First-principles data

Crystal  Symmetry  Functional  Calculated band gap [eV]
trigonal KAl(SO₄)₂  P3̄  HSE06  8.1
tetragonal BeCN₂  P4₂/mmc  r2SCAN  4.1